| formula | space group | case | theory | remark | result |
|---|---|---|---|---|---|
| 2H-WSe2 | P63/mmc | interstitial F | HSE | a lower state may be missing; this method missed its lab check | upper limit of the stable charge-state range 0.00 e; minimum stable charge state -1 e |
| tetragonal PbTiO3 | P4mm | substitutional carbon impurity at the oxygen site, on the 2c site with 2 Ti neighbours at a mean 1.97 Å | r²SCAN with HSE06 band edges | a further charge may be stable | upper limit of the stable charge-state range 4 e; minimum stable charge state -2 e |
| Fe interstitial impurity inside a free-standing trigonal-prismatic (2H) MoS2 monolayer | - | - | dielectric-dependent range-separated hybrid r²SCAN | a further charge may be stable | largest stable q (signed) 1 e; lowest stable charge state 0.00 e |
| ordered Hf0.5Zr0.5O2 | Cmmm | substitutional sodium impurity at the zirconium site | DD-RSH-CAM | - | upper limit of the stable charge-state range 1 e; minimum stable charge state -3 e |
| ferroelectric orthorhombic ZrO2 | - | palladium at an interstitial site | r²SCAN with HSE06 band edges | a further charge may be stable; a lower state may be missing | upper limit of the stable charge-state range 4 e; minimum stable charge state 0.00 e |
| zinc-blende GeSi | F-43m | Zn on Ge's site | HSE | a further charge may be stable | upper limit of the stable charge-state range 0.00 e; minimum stable charge state -2 e |
| beta-Si3N4 | - | substitutional beryllium impurity at the silicon site | r²SCAN with HSE06 band edges | a further charge may be stable | upper limit of the stable charge-state range 0.00 e; minimum stable charge state -2 e |
| sinoite (Si2ON2) | - | substitutional hafnium impurity at the silicon site | DD-RSH-CAM | - | upper limit of the stable charge-state range 1 e |